First-principles data

1. Ba4ZrO6 (R-3c): DFT-PBE (remark: doubtful: it includes the strain energy of another functional's geometry) ΔHf -2.8 eV/atom
2. S4 Sn1 Zr1 (P2/m), atomically thin sheet, 1 monolayer: PBE+D3(BJ) ΔHf -0.9 eV/atom